* B2 Co1 Ni4 Pd1 (space group No. 6): r2SCAN volume per atom 9.8 Å3/atom
* IrPTe (space group Pmn21): r2SCAN volume per atom 19.3 Å3/atom
* WTiO4 (space group P21212): SevenNet-l3i5 (machine-learned potential) volume per atom 11.4 Å3/atom
* In1 O6 V3 (space group No. 146): PBEsol volume per atom 10.5 Å3/atom